DFT results

amorphous HfO2 with 6.7 OH per nm², C atom (in a molecule with no bond to the surface; bonded to 2 C; one of 2 alike) of intact adsorbed 3-hexyne, coverage 0.84 per nm²
functional: r2SCAN ΔSCF on r2SCAN+rVV10 geometries
remark: its lab check passed, but had no case like this; one small patch, and a learned potential made the glass
C 1s binding energy (referenced to the vacuum level of the adsorbate-free surface, calibrated to one measured line): 289.12 eV

cleavage of the Si–Ge bond by aqueous OH⁻ in the SiH2F-GeH3 cluster model of SiGe, 3 additional explicit H₂O, etchant at 1 mol L⁻¹, associative reaction path
functional: r2SCAN-D4/SMD//B3LYP-D4
remark: this method missed its lab check; rough, as its top isn't a saddle; ωB97M-V's barriers for Ge and SiGe are far above those from measured etch rates
maximum Gibbs energy rise from the reactants or any minimum to a later transition state at 25 °C: 30.0 kJ mol⁻¹
log10 of the Eyring rate constant per bond (s⁻¹) at 25 °C and 1 M etchant: 7.5

reaction Ru(CH2CHCHCH2)(PhEt)* + O* → Ru(cyclo[C(CHCH3)CHCHCHCHCH])(CH2CHCHCH2)* + OH* on Ru(0001) precovered with 5.0 O per nm², 1.59 nm² cell, PhEt: ethylbenzene
functional: optB88-vdW//rev-vdW-DF2
remark: the same calculation in rev-vdW-DF2 missed its lab check on clean surfaces' barriers; the clean surface's cell may differ in width
transition-state destabilisation relative to the clean surface, both energies referenced to the gas (positive = less stable): 0.80 eV

titanium disilicide (Cmcm), Li-for-Si substitution, most favorable crystallographically distinct site, rich conditions limited only by the pure elements or spontaneous vacancies, no other intermetallics or compounds included
functional: optB86b-vdW on r2SCAN geometries
remark: not checked against measurements
heat of solution of bulk lithium at the Ti-rich limit: -0.69 eV
heat of solution of bulk lithium at the Si-rich limit: 0.16 eV

planar-constrained hexagonal h-GaN with 12.5% of the cations replaced by Li and 12.5% by P, σ = 0, single SQS configuration, Ga36Li6P6N48
functional: r²SCAN
remark: the same calculation in HSE06 missed its lab check
theoretical VBM–CBM gap (counting any defect levels): 0.84 eV

the reaction Ni(CO)* → Ni* + CO* on Si-terminated NiSi2(111) precovered with 15.6 Ni per nm², 1.15 nm² cell
functional: RPBE//rev-vdW-DF2
remark: this method puts whole depositions too far uphill
ΔE_r (each adsorbed species calculated separately): 0.37 eV

an O vacancy near the interface of nitrided SiO2 on Si(001), 0.9 Å into the Si from interface 1, at a site bonded to 2 Si
functional: HISS
remark: one site in one model; one charge is only metastable; the same calculation in HSE06 missed its lab check
Fermi energy relative to the Si VBM at which charge states 0 and -1 are equally stable: 3.30 eV
Fermi energy relative to the Si VBM at which charge states 0 and -2 are equally stable: 2.60 eV
Fermi energy relative to the Si VBM at which charge states -1 and -2 are equally stable: 1.90 eV

amorphous In-Zn oxide (In:Zn = 1:2), O atom (of a hydroxyl; neighbours In at 2.22 Å (which has 6 O), In at 2.26 Å (6 O), Zn at 2.29 Å (5 O); H at 0.973 Å; 0.97 Å from the defect) at interstitial H (charge +1; as a hydroxyl; nearest metals Zn at 2.3 Å, Zn at 2.5 Å, In at 2.7 Å, In at 2.7 Å and In at 2.7 Å)
functional: r2SCAN with half a core hole
remark: such values missed their lab check; a learned potential made the glass
chemical shift of the O K absorption edge onset vs. the same atom with the defect absent: 1.96 eV
O K-edge NEXAFS centroid shift referenced to the same atom without the defect: 1.30 eV

ligand-exchange pathway from Ta(CH3O)5 + Si2H6 to TaH(CH3O)4 + CH3OSiH2SiH3 in the gas phase
functional: r2SCAN-D4//ωB97X-D3(BJ)
remark: not checked against measurements
ΔH_rxn at 298 K: 55.0 kJ mol⁻¹

a-InGaZnO (In:Ga:Zn = 3:2:1), O atom (bonded to 2 In and 2 Zn; to 3 In and 2 Zn without the defect; 2.60 Å from the defect) at an O vacancy (charge 0; the missing O was bonded to 1 In, 1 Ga and 1 Zn; nearest metals Zn at 1.6 Å, Ga at 1.6 Å, In at 2.2 Å, Ga at 3.2 Å and Ga at 3.7 Å)
functional: r²SCAN
remark: not checked against measurements; a learned potential made the glass; with the core hole its sign may differ
initial-state contribution to the O 1s binding energy shift from the average over O atoms in the defect-free film: 0.11 eV
initial-state chemical shift of the O 1s XPS binding energy from the same atom's defect-free value: 0.21 eV

aluminum nitride, defect pair of a C-for-N substitution and a Sc-for-Al substitution, charge +3, atom: C with 1 N at 1.39 Å, 2 Al at 1.99 to 2.00 Å and 1 Sc at 2.38 Å, part of the defect
functional: r²SCAN
ground-state partial charge on carbon from Bader analysis: -0.65 e

α-cristobalite SiO2(101) with single silanols (one OH per surface Si) at 4.9 per nm², reaction O-La(iPrCp)2* + O3 → O-La(iPrCp)(iPrCpO3)* (oxidant's insertion; following O-H* + La(iPrCp)3 → O-La(iPrCp)2* + iPrCpH; the grafted La is bonded to two O and two OH of the surface), 1.63 nm² slab cell
functional: r2SCAN+rVV10
remark: other bonds change too; the reference surface relaxed to a lower form
zero-point vibrational energy (ZPVE) correction to the reaction energy of the product relative to the separated reactants: 0.19 eV